{"compound": "Hf(NEt2)4 adsorbed on Si(100)-(2×1), with one OH and one H on each dimer, and every OH on the same side of the row", "system": "coverage 0.42 per nm², intact", "method": "RPBE-D3//r²SCAN+rVV10", "remark": "not checked against measurements; at best metastable, as a reacted form is lower in r2SCAN+rVV10", "E_slab+ads − E_slab − E_ads,free [eV]": -0.93}
{"compound": "Si(nPr)Cl3 adsorbed on hydroxylated monoclinic HfO2(-111), with 2.3 terminal OH and 2.3 bridging OH per nm²", "system": "coverage 0.76 per nm², intact", "method": "ωB97M-V//r²SCAN+rVV10", "remark": "not checked against measurements; at best metastable, as a reacted form is lower in r2SCAN+rVV10", "E_slab+ads − E_slab − E_ads,free [eV]": -1.51}
{"compound": "GeH4 adsorbed on amorphous SiO2 with 4.1 OH per nm²", "system": "coverage 0.69 per nm², intact", "method": "RPBE-D3//r²SCAN+rVV10", "remark": "the same calculation in r2SCAN+rVV10 missed its lab check; one small patch, and a learned potential made the glass; the surface is metastable, as it has a lower form", "E_slab+ads − E_slab − E_ads,free [eV]": -0.32}
{"compound": "CH₄ precursor or reactant on an unpassivated α-Al₂O₃(0001) surface", "system": "coverage 0.73 per nm², intact", "method": "RPA+rSE@PBEsol//r²SCAN+rVV10", "E_slab+ads − E_slab − E_ads,free [eV]": -0.30}